Q: What does one-shot HSE06 on r²SCAN+rVV10 orbitals and geometries give for an unsupported (112) thin film of I41/amd anatase TiO2 with a thickness of 6 metal-atom layers (under +2% biaxial strain, clean surfaces) (remark: not checked against measurements; these methods wrongly put other TiO2 phases below rutile)?
A: The energy relative to the bulk rutile (P42/mnm) phase without strain is 182.4 meV per cation and the energy of the equally strained crystal that it was cut from relative to the bulk rutile (P42/mnm) phase without strain is -66.3 meV per cation.